Within r²SCAN, TaNbCo [Fmmm] is found to have a formation energy per atom of -0.14 eV/atom. Pb5Bi2Te8 [P-3m1] was studied in r2SCANh, where its formation energy per atom equals -0.43 eV/atom. Within r2SCAN with independent particles and HSE06's gap, where absorption reaches 1 per μm, Ba₂GeSe₂Te₂ [No. 11] (remark: 0.52 eV above the gap) is found to have an E(α = 1 μm⁻¹) of 2.06 eV. CaCu₂Ga₂ [No. 129] was studied in r²SCAN, where its hyperbolic window width ΔE equals 0.00 eV, its chroma √(a*² + b*²) equals 7, its lightness in CIE L*a*b* colour space equals 89, its CIELAB red–green component equals -2, its b* equals 6 and its minimum plasma energy over polarizations equals 4.48 eV.